Task: estimate the r2SCAN+rVV10 result for the band of the antisymmetric deformation of CH3 bonded to C (mixed with the antisymmetric deformation of CH3 bonded to N; scissor of CH2 bonded to C and N; 7 modes per cell) at the reacting site after the step N-H* + Hf(NEtMe)4 → N-Hf(NEtMe)3* + HNEtMe on β-Si3N4(0001) with 6.0 NH2 and 6.0 NH per nm² (1.5 nm² cell) (remark: not checked against measurements; the product may have lower forms).
Answer: infrared intensity per cell for polarization perpendicular to the surface 16 km/mol

Task: estimate the rev-vdW-DF2 result for the band of the bend of SiH bonded to three Si (the lower in wavenumber of 2 such; 2 modes per cell) at the reacting site after the step Si2H6(g) → SiH3* + SiH3* (at two bonded surface atoms (bare Ge and bare Ge)) on otherwise H-passivated (110) surface of Si (1.3 nm² surface cell) (remark: not checked against measurements; the product may have lower forms).
Answer: infrared intensity per cell for polarization perpendicular to the surface 1.0 km/mol

Task: estimate the DFT-PBEsol result for the band of the Ga-F stretch of F bonded to Ga (4 modes per cell) on fluorinated β-Ga2O3(010), with 2.9 terminal F and 8.7 bridging F per nm² (1.4 nm² surface cell) (remark: not checked against measurements; rough, from few k-points).
Answer: IR intensity per cell summed over both in-plane directions 82 km/mol

Q: What does DFT-PBEsol give for the band of the Hf-N stretch of N bonded to two C and Hf (mixed with the rock of CH3 bonded to N; one mode per cell) at the reacting site after the step O-H* + HfCp(NMe2)3 → O-Hf(C5H5)(NMe2)2* + HNMe2 on α-cristobalite SiO2(101) with 4.9 single silanols per nm² (1.6 nm² cell) (remark: not checked against measurements; the product may have lower forms; rough, from few k-points)?
A: The IR intensity per cell summed over both in-plane directions is 19 km/mol.

Task: estimate the DFT-PBEsol result for the band of the symmetric Mo-O stretch of O bonded to Mo and Zn (mixed with the skeletal bend at Zn bonded to four O; one mode per cell) at the reacting site after the step O-H* + MoO2Cl2 → O-MoO2Cl* + HCl on hydroxylated wurtzite ZnO(0001), with 5.6 bridging OH per nm² (1.1 nm² cell) (remark: not checked against measurements; the slab has an unscreened polarization field; the product may have lower forms; rough, from few k-points).
Answer: IR intensity per cell summed over both in-plane directions 5.6 km/mol

Q: What does rev-vdW-DF2 give for the band of the up-and-down vibration of H bonded to three Ru (one mode per cell) at the reacting site after the step H2O → OH* + H* (H2O dissociates at a bond to H) on bare Ru(0001) (1.0 nm² cell) (remark: not checked against measurements; the product may have lower forms)?
A: The infrared intensity per cell for polarization perpendicular to the surface is 0.1 km/mol.

Q: What does r2SCAN+rVV10 give for the band of the O-H stretch of weakly hydrogen-bonded OH bonded to Al (the higher in wavenumber of 2 such; one mode per cell) on AlN(0001) slab with its topmost Al atoms present as 75% Al–OH and 25% Al–H$_{2}$O (1.0 nm² surface cell) (remark: not checked against measurements; the slab has an unscreened polarization field; noisy force constants)?
A: The infrared intensity per cell for polarization perpendicular to the surface is 5.1 km/mol.

Q: What does DFT-PBEsol give for the band of the Ga-H stretch of GaH bonded to three N (one mode per cell) at the reacting site after the step H2(g) → H* + H* (at an adatom and the nearest rest atom (bare Ga and bare Ga)) on clean GaN(0001)-2×2 with Ga adatoms (1.0 nm² surface cell) (remark: not checked against measurements; the product may have lower forms)?
A: The infrared intensity per cell for polarization perpendicular to the surface is 11 km/mol.

Task: estimate the r2SCAN+rVV10 result for the band of the Hf-Cl stretch of Cl bonded to two Hf (mixed with the skeletal bend at Hf bonded to Cl and six O; one mode per cell) at the reacting site after the step O-H* + HfCl4 → O-HfCl3* + HCl on hydroxylated monoclinic HfO$_{2}$(001) slab carrying 7.6 bridging OH groups per square nanometer (1.1 nm² surface cell) (remark: not checked against measurements; the product may have lower forms; less sure, as it couples to atoms that were held).
Answer: infrared intensity per cell for polarization perpendicular to the surface 3.1 km/mol

Task: estimate the rev-vdW-DF2 result for the band of the Si-H stretch of SiH bonded to three C (one mode per cell) at the reacting site before the step SiH2(g) + H* → SiH3* (at a surface Si atom at a step's edge; with very narrow terraces) on H-covered 4H-SiC(000-1) with bilayer steps (2.6 nm² cell) (remark: not checked against measurements).
Answer: infrared intensity per cell for polarization perpendicular to the surface 5.6 km/mol

Task: estimate the rev-vdW-DF2 result for the band of the rock of SiH2 bonded to Ge and Si (mixed with the rock of SiH3 bonded to Si; one mode per cell) at the reacting site after the step Si2H6(g) → Si2H5* + H* (at neighbouring atoms of two dimers in one row (bare Ge and bare Ge)) on germanium (001) (clean, 2x1 reconstruction) (2.6 nm² surface cell) (remark: not checked against measurements; the product may have lower forms).
Answer: infrared intensity per cell for polarization perpendicular to the surface 0.1 km/mol

Q: What does rev-vdW-DF2 give for the band of the O-H stretch of hydrogen-bonded OH bonded to two Al (one mode per cell) at the reacting site before the step O-H* + O-HfCl3* → (O)2HfCl2* + HCl (earlier: HfCl4 binds at O-H and loses Cl as HCl) on hydroxylated α-Al$_{2}$O$_{3}$(0001) (15.3 bridging OH/nm²) (1.4 nm² surface cell) (remark: not checked against measurements)?
A: The infrared intensity per cell for polarization perpendicular to the surface is 8.1 km/mol.